Simulation summary

Task: estimate the PBE0-D3(BJ)/SMD//B3LYP-D4 result for the oxidative attack of aqueous HO2⁻ on the Ge–Si bond of the Ge(OH)2F–SiH3 cluster model of SiGe (stepwise oxidative pathway, 1 M etchant, 3 added explicit waters) (remark: this method missed its lab check; the change with temperature is unreliable; another path, with a much lower barrier, may be taken instead; ωB97M-V's barriers for Ge and SiGe are far above those from measured etch rates).
Answer: log10 of the Eyring rate per bond in s⁻¹ (80 °C, 1 mol/L of etchant) 7.5

Q: What does LC-ωPBE-D3(BJ)/SMD//B3LYP-D4 give for Ge(GeH3)(SiH3)(OH)-GeH3 as a SiGe cluster model, Ge-Ge bond oxidized by CH3CO3H(aq) (one-step oxidation pathway at c_etchant = 1 M, model with 3 additional explicit H₂O) (remark: this method missed its lab check; the change with temperature is unreliable; ωB97M-V's barriers for Ge and SiGe are far above those from measured etch rates)?
A: The log10 of the Eyring rate per bond in s⁻¹ (80 °C, 1 mol/L of etchant) is -9.5.

Q: What does PBE0-D3(BJ)/SMD//B3LYP-D4 give for the aqueous-phase reaction of H2O with Ge(GeH3)(OH)2-GeH3 (Ge cluster model) that breaks the Ge-Ge bond (adduct-free direct route in pure H₂O, 2 explicit waters in addition to the reactants) (remark: this method missed its lab check; the change with temperature is unreliable; ωB97M-V's barriers for Ge and SiGe are far above those from measured etch rates)?
A: The log10 of the Eyring rate per bond in s⁻¹ (80 °C, in pure water) is -9.6 and the log10 of the Eyring rate per bond in s⁻¹ (160 °C, in pure water) is -7.2.

Q: What does PBE0-D3(BJ)/SMD//B3LYP-D4 give for the aqueous cleavage of the Si-N bond of SiF3-N(SiH3)2 (a cluster model of silicon nitride) by water (4 further explicit waters, in pure water, associative path) (remark: this method missed its lab check; the change with temperature is unreliable; ωB97M-V's Si-N barriers are far below those from measured etch rates)?
A: The log10 of the Eyring rate per bond in s⁻¹ (80 °C, in pure water) is 6.4 and the log10 of the Eyring rate per bond in s⁻¹ (160 °C, in pure water) is 5.9.

Task: estimate the r²SCAN-D4/SMD//B3LYP-D4 result for the breaking of the Si-O bond in a cluster model of SiO2, Si(OH)2F-OSiH3, on reaction with HF in the aqueous phase (6 extra explicit H2O, [etchant] = 1 M, associative pathway) (remark: this method missed its lab check; the change with temperature is unreliable).
Answer: log10 of the Eyring rate per bond in s⁻¹ (80 °C, 1 mol/L of etchant) 6.5

Task: estimate the PBE0-D3(BJ)/SMD//B3LYP-D4 result for the attack of OH⁻, accompanied by N(CH3)4⁺, that cleaves the Si–O bond of Si(OSiH3)(OH)F-OSiH3 (a molecular model of SiO2) in water (associative mechanism, 3 additional explicit waters, preformed etchant complex at 1 mol/L) (remark: this method missed its lab check; the change with temperature is unreliable).
Answer: log10 of the Eyring rate per bond in s⁻¹ (80 °C, 1 mol/L of preassociated etchant) 3.4

Q: What does DLPNO-CCSD(T)/CBS//B3LYP-D4 plus ωB97M-V/SMD solvation give for Si–Si bond cleavage in the silicon cluster model SiH2F-SiH3 by HF2⁻ in the presence of NH4⁺ in aqueous solution (associative mechanism, 3 additional explicit waters, preformed etchant complex at 1 mol/L) (remark: this method missed its lab check; the change with temperature is unreliable)?
A: The log10 of the Eyring rate per bond in s⁻¹ (80 °C, 1 mol/L of preassociated etchant) is -0.4.

Q: What does PBE0-D3(BJ)/SMD//B3LYP-D4 give for the aqueous cleavage of the Si-Si bond of Si(OH)3-SiH2BH3⁻ (a cluster model of boron-doped silicon) by water (associative pathway in pure water, 3 extra explicit H2O) (remark: this method missed its lab check; the change with temperature is unreliable)?
A: The log10 of the Eyring rate per bond in s⁻¹ (80 °C, in pure water) is -10.9 and the log10 of the Eyring rate per bond in s⁻¹ (160 °C, in pure water) is -8.3.

Task: estimate the r²SCAN-D4/SMD//B3LYP-D4 result for the oxidative attack of aqueous ClO⁻ on the Ge–Si bond of the Ge(OH)3–SiH3 cluster model of SiGe (stepwise oxidative pathway, 1 M etchant, 3 added explicit waters) (remark: this method missed its lab check; the change with temperature is unreliable; only the oxidant's O transfer was searched, and its Cl transfer may be much faster; ωB97M-V's barriers for Ge and SiGe are far above those from measured etch rates).
Answer: log10 of the Eyring rate per bond in s⁻¹ (80 °C, 1 mol/L of etchant) 6.9

Q: What does ωB97M-V/C-PCM//B3LYP-D4 give for the aqueous cleavage of the Si-O bond of Si(OH)3-OC(O)CH3 (a cluster model of deposited SiO2) by H3PO4 (3 extra explicit H2O, [etchant] = 1 M, associative pathway) (remark: this method missed its lab check; the change with temperature is unreliable)?
A: The log10 of the Eyring rate per bond in s⁻¹ (80 °C, 1 mol/L of etchant) is 6.7 and the log10 of the Eyring rate per bond in s⁻¹ (160 °C, 1 mol/L of etchant) is 5.7.

Task: estimate the r²SCAN-D4/SMD//B3LYP-D4 result for the aqueous-phase reaction of Ge(OH)3-OH with F⁻ that breaks the Ge–O bond (3 extra explicit H2O, [etchant] = 1 M, associative pathway) (remark: this method missed its lab check).
Answer: log10 of the Eyring rate per bond in s⁻¹ (25 °C, 1 mol/L of etchant) 3.3

Task: estimate the ωB97M-V/C-PCM//B3LYP-D4 result for aqueous-phase Si–N bond scission by F⁻/NH4⁺ in the SiN_x model cluster Si(NH2)F2-N(SiH3)2 (associative mechanism, 3 additional explicit waters, preformed etchant complex at 1 mol/L) (remark: this method missed its lab check; the change with temperature is unreliable; probably overstates the barrier, as another protonated group would leave first; counts from a minimum that may not be reached; ωB97M-V's Si-N barriers are far below those from measured etch rates).
Answer: log10 of the Eyring rate per bond in s⁻¹ (80 °C, 1 mol/L of preassociated etchant) 5.1